According to r2SCAN+rVV10, Ti3TaTe8 (R-3m) has a Re(ε) at 633 nm of 5.1 and an imaginary dielectric function ε_2(633 nm) of 4.7.

At the r²SCAN level, orthorhombic Zr₂B₃ (No. 63) shows a Re(ε) at 633 nm of 5.7 and an imaginary dielectric function ε_2(633 nm) of 19.

At the r²SCAN level, tetragonal Sc₂ZnSn (No. 123) shows a Re(ε) at 633 nm of 3.4 and an imaginary dielectric function ε_2(633 nm) of 13.

At the r²SCAN level, cubic CoPtZnAl (No. 216) shows a Re(ε) at 633 nm of -13 and an imaginary dielectric function ε_2(633 nm) of 28.

At the r²SCAN level, orthorhombic Sc₃PtC₄ (No. 71) shows a Re(ε) at 633 nm of 7.2 and an imaginary dielectric function ε_2(633 nm) of 16.

According to r²SCAN, hexagonal TiN (No. 194) has a Re(ε) at 633 nm of -6.4 and an imaginary dielectric function ε_2(633 nm) of 13.

According to r²SCAN, cubic CuAgSb (No. 216) has a Re(ε) at 633 nm of -1.4 and an imaginary dielectric function ε_2(633 nm) of 2.0.

At the r²SCAN level, trigonal Rh₂Pd (No. 164) shows a Re(ε) at 633 nm of -32 and an imaginary dielectric function ε_2(633 nm) of 27.

According to r²SCAN, orthorhombic PrZn₂ (No. 74) has a Re(ε) at 633 nm of -4.9 and an imaginary dielectric function ε_2(633 nm) of 18.

At the r²SCAN level, orthorhombic Ba₃MgGa₄ (No. 59) shows a Re(ε) at 633 nm of 0.50 and an imaginary dielectric function ε_2(633 nm) of 22.

According to r²SCAN, trigonal Y₃Pd₂Zn (No. 164) has a Re(ε) at 633 nm of -3.8 and an imaginary dielectric function ε_2(633 nm) of 7.8.

At the r²SCAN level, tetragonal Th₂Zn (No. 140) shows a Re(ε) at 633 nm of -25 and an imaginary dielectric function ε_2(633 nm) of 30.

At the r²SCAN level, tetragonal LaNiAuSi₂ (No. 119) shows a Re(ε) at 633 nm of 3.9 and an imaginary dielectric function ε_2(633 nm) of 14.

At the r²SCAN level, hexagonal Nb₃AuC₂ (No. 194) shows a Re(ε) at 633 nm of -7.4 and an imaginary dielectric function ε_2(633 nm) of 22.

According to r²SCAN, orthorhombic MgPt₂RhO₆ (No. 65) has a Re(ε) at 633 nm of 9.8 and an imaginary dielectric function ε_2(633 nm) of 4.2.

According to r²SCAN, ScHf2Rh2 (Cmcm) has a Re(ε) at 633 nm of -3.5 and an imaginary dielectric function ε_2(633 nm) of 15.